Simulation summary

According to DFT-PBEsol, GdScCu8Ga2 [P-4m2] has a ρ_calc of 8.420 g cm⁻³, an average distance from each atom to its closest neighbor of 2.543 Å, a mean Gd–neighbor distance (16 nearest neighbors) of 2.949 Å and a mean Sc–neighbor distance (16 nearest neighbors) of 2.877 Å.
At the DFT (r2SCAN) level, Y2VAsO8 [I-4] shows a ρ_calc of 5.081 g cm⁻³, an average distance from each atom to its closest neighbor of 1.822 Å, a cell parameter a of 5.020 Å, a cell parameter along the c axis of 11.20 Å, a mean V–neighbor distance (4 nearest neighbors) of 1.730 Å and a mean As–neighbor distance (4 nearest neighbors) of 1.705 Å.
At the DFT (r2SCAN) level, Co4Sb4TeS3 [P1] shows a ρ_calc of 7.259 g cm⁻³, an average distance from each atom to its closest neighbor of 2.391 Å, a cell parameter a of 5.934 Å, a b-axis lattice constant of 6.160 Å, a cell parameter along the c axis of 6.163 Å and a mean S–neighbor distance (4 nearest neighbors) of 2.407 Å.
According to DFT (r2SCAN), Rh21NiPt2 [Immm] has a ρ_calc of 13.13 g cm⁻³, an average distance from each atom to its closest neighbor of 2.668 Å, a cell parameter a of 5.383 Å, a b-axis lattice constant of 7.599 Å, a cell parameter along the c axis of 16.14 Å and a mean Pt–neighbor distance (12 nearest neighbors) of 2.705 Å.
At the DFT (r2SCAN) level, La2Pt2Si3Ge [Amm2] shows a ρ_calc of 8.562 g cm⁻³, an average distance from each atom to its closest neighbor of 2.646 Å, a cell parameter a of 4.305 Å, a b-axis lattice constant of 4.357 Å, a cell parameter along the c axis of 17.06 Å and a mean Si–neighbor distance (3 nearest neighbors) of 2.458 Å.
According to DFT (r2SCAN), YInCu2Sn2S6 [C2] has a ρ_calc of 4.891 g cm⁻³, an average distance from each atom to its closest neighbor of 2.433 Å, a cell parameter a of 12.61 Å, a b-axis lattice constant of 3.967 Å, a cell parameter along the c axis of 10.32 Å and a β angle of the conventional unit cell of 90.78 °.
According to DFT (r2SCAN), Cs3KH4S2Se2 [P1] has a ρ_calc of 2.965 g cm⁻³, an average distance from each atom to its closest neighbor of 2.003 Å, a cell parameter a of 7.246 Å, a b-axis lattice constant of 7.326 Å, a cell parameter along the c axis of 7.787 Å and a mean Cs–neighbor distance (10 nearest neighbors) of 3.570 Å.
According to DFT (r2SCAN), CdHg3Mg2O6 [P1] has a ρ_calc of 7.763 g cm⁻³, an average distance from each atom to its closest neighbor of 2.054 Å, a cell parameter a of 5.570 Å, a b-axis lattice constant of 6.161 Å, a cell parameter along the c axis of 6.170 Å and a mean Hg–neighbor distance (4 nearest neighbors) of 2.284 Å.